Within r²SCAN + SOC, MnFe5 (Amm2, no. 38) is found to have an anisotropy constant K of 0.027 MJ/m³ and a magnetocrystalline anisotropy energy of 0.0021 meV per magnetic atom. Within DD-RSH-CAM, the point defect H_i in Ge2SiAs3 (C2/m, no. 12) is found to have an E(1+/1−) - E_VBM of 0.73 eV and an E_CBM - E(1+/1−) of 0.38 eV. Ta2NiSe7 (C2/m, no. 12) was studied in HSE06 + SOC, where its intrinsic Seebeck coefficient at room temperature equals -6 μV K⁻¹ and its intrinsic Seebeck coefficient at 900 K equals -1 μV K⁻¹. double perovskite La2CoFeO6 (P2_1/c, no. 14) was studied in r²SCAN+U, where its NV (300 K) equals 4.3e+19 per cm³, its E(VB) − E(VB−1) in the spin channel of the valence-band maximum equals 0.00 eV and its energy distance to the opposite-spin VBM equals 0.24 eV. Within HSE06 + SOC, In0.0625Al0.9375N/In0.1875Ga0.8125N on GaN(0001) (remark: this method failed a lab check: barrier for holes) is found to have a valence band step from In0.1875Ga0.8125N to In0.0625Al0.9375N of -0.703 eV. Within r²SCAN+rVV10, Bi(0001) on Ru-ended RuSi(111) (caesium chloride structure) is found to have an adhesion work (no more than twice the surface energy of the metal) of 0.70 J m-2. Within r²SCAN + SOC, BaLaCo4As4 (P4/mmm, no. 123) is found to have an anisotropy constant K of -0.71 MJ/m³ and a magnetocrystalline anisotropy energy of -0.21 meV per magnetic atom. Within r²SCAN+rVV10 with HSE06 band edges, Pm-3m Sc3InN(110) on Pbca ZnAs(010) (remark: this method failed a lab check: a barrier's change between two metals on one substrate) is found to have an electron Schottky barrier of 0.27 eV and a hole Schottky barrier of 0.64 eV.